Simulation summary

r²SCAN+D3(BJ) gives ordered Hf₃Te₀.₅Se₁.₅ (Amm2) an average distance between Se and its 5 nearest neighbours of 2.741 angstrom. PBEsol+U predicts that Cs2NiF5 (P4/mmm) (-1.2% uniaxial strain along [001]) has a calculated bandgap energy of 1.95 eV. DFT (LDA) predicts that MgCuZn₃O₅ (Imm2) has a DOS within ~0.2 eV of EF of 0.311 states/eV per atom, a spin polarisation in the vicinity of the Fermi level of -57.97 % and a maximum spin magnetic moment on a single atom of 0.540 μ_B. DFT (r2SCAN) predicts that MgSiPSb (Cc) (remark: doubtful) has a static εr of 11.9. DFT (r2SCAN) gives Sr₂MnO₃ (Immm) (-1% uniaxial strain along [010]) a DOS within ~0.2 eV of EF of 0.110 states/eV per atom, a spin polarisation in the vicinity of the Fermi level of 5.66 %, a maximum spin magnetic moment on a single atom of 3.181 μ_B, a strain energy of 1.065 meV/atom and a σ_uniaxial (tensile > 0) of -2.092 GPa. revTPSS predicts that TlSbF₄ (C2) (+2% biaxial strain in the (001) plane, other dimensions held) has a calculated bandgap energy of 4.43 eV. evGW0@r²SCAN predicts that Rb₂H₂S (C2/c) (on the lattice of K2H2S) has a calculated Eg (direct) of 6.044 eV. DFT (r2SCAN) predicts that α-calcium fluoride has a formation enthalpy of -4.25 eV/atom. In experiments on CaF2 (Fm-3m), the formation enthalpy is -1215 kJ/mol, or -4.198 eV/atom (fluorite, 298 K).